Simulation summary

## polar orthorhombic (Pca21) Hf0.5Zr0.5O2 with Ce on 6.25% of the cation sites, (001) film at +2% biaxial strain, one quasi-random Hf15Zr15Ce2O64 cell, lowest unconstrained path found for polarization reversal in 32 formula units
DFT-LDA results
remark: not checked against measurements; the path passes a structure below both polar states; its saddle is one of uniform reversal
switching barrier: 24.0 meV per formula unit

## isolated neutral H–S atom pair, lowest electronic state found, classical scattering by the repulsive part of the potential, by centre-of-mass energy
scalar-relativistic MP2 results
remark: not checked against measurements
momentum-transfer cross section (at 100 eV): 0.737 Å²
momentum-transfer cross section (at 300 eV): 0.285 Å²
momentum-transfer cross section (at 1000 eV): 0.0786 Å²
momentum-transfer cross section (at 3000 eV): 0.0201 Å²

## first intermediate in the aqueous cleavage of the Si-O bond of Si(NH2)3-OSiH3 (a cluster model of silicon oxynitride) by HF2⁻, 3 further explicit waters, etchant at 1 mol/L, associative path; at this point: adduct
B3LYP-D4/C-PCM results
Si-O distance (bond to the leaving group): 1.696 Å
Si-F distance (new bond): 1.727 Å
angle between the new bond and the bond to the leaving group: 91 degrees

## *Mo(NH)(CO)₂ → *Mo(CO)₂ + *NH on β-Mo₂N(001) (Mo/N-terminated)
harmonic transition-state theory on optB88-vdW//rev-vdW-DF2 results
remark: the same calculation in rev-vdW-DF2 missed its lab check on barriers
log10 of the forward rate constant in s⁻¹ (200 °C): 5.9
log10 of the forward rate constant in s⁻¹ (300 °C): 7.2
log10 of the forward rate constant in s⁻¹ (400 °C): 8.1

## non-crystalline InGaZnO₄ formed by cooling at 3 kelvin per picosecond, Ga atom (bonded to 4 O; 3.62 Å from the defect) at an O vacancy (charge +2; the missing O was bonded to 1 Ga and 2 Zn; nearest metals Ga at 2.0 Å, Zn at 2.1 Å, Zn at 2.7 Å, Ga at 3.1 Å and Ga at 3.1 Å)
HSE06 on r2SCAN geometries results
remark: such values missed their lab check; a learned potential made the glass; the structure isn't a minimum in HSE06; includes a lasting rearrangement of the glass
quadrupole coupling C_Q of ⁷¹Ga: -22.8 MHz

## amorphous ternary oxide containing indium and gallium in a mole ratio of 1 to 1, O atom (bonded to 2 In and 2 Ga at 1.87 to 2.29 Å), defect-free, quenched sample 4
DFT (r2SCAN) results
remark: such values missed their lab check; a learned potential made the glass
quadrupole coupling C_Q of ¹⁷O: 3.10 MHz
field-gradient asymmetry η: 0.79

## amorphous oxide with a metal composition of In:Ga:Zn = 1:1:4, O atom (bonded to 1 In, 1 Ga and 2 Zn at 1.81 to 2.59 Å), defect-free, quenched sample 2
r2SCAN with semicore states results
remark: such values missed their lab check; a learned potential made the glass
quadrupole coupling C_Q of ¹⁷O: 2.08 MHz

## CoCp2 adsorbed on bare W(110), coverage 0.88 per nm², intact
r2SCAN+rVV10 results
remark: partly dissociated, with a bond stretched by over 18%
deformation energy of the surface: 0.67 eV
deformation energy of the adsorbate: 6.49 eV
interaction energy of the deformed adsorbate and surface: -11.03 eV
nonlocal dispersion term of the adsorption energy: -1.15 eV

## bare, unpassivated (-111) surface of the monoclinic polymorph of HfO₂, Hf atom (bonded to 4 N, and to 2 O of the surface) of intact adsorbed Hf(NEtMe)4, coverage 0.76 per nm²
HSE06 ΔSCF on r2SCAN+rVV10 geometries results
remark: its lab check passed, but had no case like this; less sure for a transition metal in a compound
core-level Hf 4f7/2 binding-energy shift (relative to the substrate's own line): -0.91 eV

## isolated neutral N–Hf atom pair, lowest electronic state found, head-on collision, by centre-of-mass energy
scalar-relativistic MP2 results
remark: not checked against measurements
distance of closest approach (at 300 eV): 0.654 Å
distance of closest approach (at 1000 eV): 0.4549 Å
distance of closest approach (at 3000 eV): 0.3066 Å

## the reaction COH* → CO* + H* on Co(0001)
optB88-vdW//rev-vdW-DF2 results
remark: the same calculation in rev-vdW-DF2 missed its lab check
activation barrier from the adsorbed reactant: 1.03 eV

## initially clean Ru(0001) with 4.0 O atoms added per nm², recoil ejection of O from the surface, kick along the outward normal to the O atom, which has 3 O-Ru bonds to the surface and is outermost, 0.76 nm² cell at 0 K
PBEsol on r2SCAN geometries results
remark: the same calculation in r2SCAN missed its lab check on differences between elements' cohesive energies
frozen-atom removal energy (to take neutral O far away with every atom frozen): 6.84 eV

## Si(OH)₂F-OSi(OH)₃ dissolved in water, before any attack on the bond shown by the dash
B3LYP-D4/C-PCM results
Si-O distance (bond to the leaving group): 1.609 Å

## gas-phase ion-pair formation e⁻ + Mo(NtBu)2Cl2 → Mo(NtBu)2Cl⁺ + Cl⁻ + e⁻
r2SCAN-D4//ωB97X-D3(BJ) results
remark: not checked against measurements
thermochemical threshold energy at 0 K: 7.91 eV

## 3C-SiC, fluorine dopant on a carbon site, charge +3, no free-carrier scattering, 1e20 defects/cm³
r2SCAN + T-matrix and Boltzmann transport results
remark: this method missed its lab check on dopants that give free carriers; the defect's scattering is probably a little low; rough, as a distortion around the defect is nearly unstable
mean phonon-defect scattering rate from the force-constant change alone (2 THz): 1.1 ns⁻¹
mean phonon-defect scattering rate from the force-constant change alone (3 THz): 12 ns⁻¹
mean phonon-defect scattering rate from the force-constant change alone (4 THz): 310 ns⁻¹
mean phonon-defect scattering rate from the force-constant change alone (6 THz): 97 ns⁻¹
mean phonon-defect scattering rate from the force-constant change alone (8 THz): 63 ns⁻¹
mean phonon-defect scattering rate from the force-constant change alone (12 THz): 73 ns⁻¹

## hexagonal La₂O₃ (P-3m1, no. 164), lanthanum vacancy defect, charge -2, spin 1/2, about Cs symmetry, nucleus: La with 7 O at 2.31 to 2.79 Å, 2.73 Å from the atom with the most spin, mean of 2 alike
r2SCAN on HSE06 geometries results
remark: this charge is never the stable one; the state is in doubt
net spin on the atom (in its Voronoi cell): 0.000 electrons